Computed values

When VPdB (Cmcm, #63) is calculated with DFT-r2SCAN, the electric field gradient V_zz at V is 2.20 ×10²¹ V/m², the quadrupole asymmetry parameter for vanadium is 0.26, the magnitude of C_Q(V) is 2.76 MHz, the frequency of the uppermost V NQR line is 0.588 MHz, the electric field gradient V_zz at Pd is -3.81 ×10²¹ V/m² and the quadrupole asymmetry parameter for palladium is 0.06.
When MnCoNiSi (F-43m, #216) is calculated with DFT-r2SCAN, the manganese 3d density of states at the Fermi energy per eV per manganese atom is 0.26, the cobalt 3d density of states at the Fermi energy per eV per cobalt atom is 0.20, the nickel 3d density of states at the Fermi energy per eV per nickel atom is 0.46 and the silicon 3p density of states at the Fermi energy per eV per silicon atom is 0.22.